## β-Si<sub>3</sub>N<sub>4</sub>(0001) slab with 6.0 NH<sub>2</sub> and 6.0 NH surface sites per nm², reaction N-H* + As(NMe2)3 → N-As(NMe2)2* + HNMe2 (first ligand exchange), cell area 1.50 nm²
r2SCAN+rVV10 results
saddle-point distance R(H···N) of the bond formed in the reaction: 1.12 Å
saddle-point distance R(As···N) of the bond formed in the reaction: 2.44 Å
TS bond length of the scissile N-H bond: 1.56 Å
TS bond length of the scissile As-N bond: 2.07 Å

## hydroxylated rutile SnO2(110), with 4.7 terminal OH and 4.7 bridging OH per nm², reaction O-H* + O-SnMe(NMe2)2* → (O)2SnMe(NMe2)* + HNMe2 (later ligand exchange; following O-H* + SnMe(NMe2)3 → O-SnMe(NMe2)2* + HNMe2; the grafted Sn is bonded to one O and one OH of the surface), 1.29 nm² cell
r2SCAN+rVV10 results
remark: sensitive to the slab's thickness
R(H-N) in the transition-state geometry, new bond: 1.62 Å
TS bond length of the O–H bond that is cleaved: 1.03 Å
TS bond length of the Sn–N bond that is cleaved: 2.14 Å
lower bound on the magnitude of the imaginary frequency at the transition state: 689 cm^-1

## hydroxylated hexagonal La2O3(0001), with 10.0 OH per nm², reaction O-H* + O-Zr(NEtMe)3* → (O)2Zr(NEtMe)2* + HNEtMe (later ligand exchange; following O-H* + Zr(NEtMe)4 → O-Zr(NEtMe)3* + HNEtMe; the grafted Zr is bonded to one O and one OH of the surface), 1.20 nm² cell
r2SCAN+rVV10 results
R(H-N) in the transition-state geometry, new bond: 1.41 Å
R(Zr-O) in the transition-state geometry, new bond: 2.23 Å
TS bond length of the O–H bond that is cleaved: 1.15 Å
TS bond length of the Zr–N bond that is cleaved: 2.39 Å
lower bound on the magnitude of the imaginary frequency at the transition state: 780 cm^-1

## α-cristobalite SiO2(101) with 4.9 single silanols per nm², reaction O-Zr(NMe2)3* + H2S → O-Zr(NMe2)2(SH)* + HNMe2 (co-reactant's ligand exchange; following O-H* + Zr(NMe2)4 → O-Zr(NMe2)3* + HNMe2; the grafted Zr is bonded to one O and one OH of the surface), 1.63 nm² cell
r2SCAN+rVV10 results
remark: the starting surface has a lower form
saddle-point distance R(H···N) of the bond formed in the reaction: 1.51 Å
saddle-point distance R(Zr···S) of the bond formed in the reaction: 3.28 Å
TS bond length of the scissile S-H bond: 1.52 Å
TS bond length of the scissile Zr-N bond: 2.13 Å
transition-state ν<sub>imag</sub> (lower bound): 404 cm^-1

## hydrogen-terminated (100) surface of Si<sub>0.5</sub>Ge<sub>0.5</sub> (2×1 reconstruction, one H per dimer atom), reaction Si-H* + Ti(NMe2)4 → Si-Ti(NMe2)3* + HNMe2 (ligand exchange on a hydrogen-ended surface), 1.22 nm² supercell
r2SCAN+rVV10 results
remark: one random arrangement of the alloy; the saddle covers only part of the step
R(H-N) in the transition-state geometry, new bond: 1.29 Å
R(Ti-Si) in the transition-state geometry, new bond: 4.38 Å
TS bond length of the Si–H bond that is cleaved: 1.85 Å
TS bond length of the Ti–N bond that is cleaved: 2.03 Å
lower bound on the magnitude of the imaginary frequency at the transition state: 816 cm^-1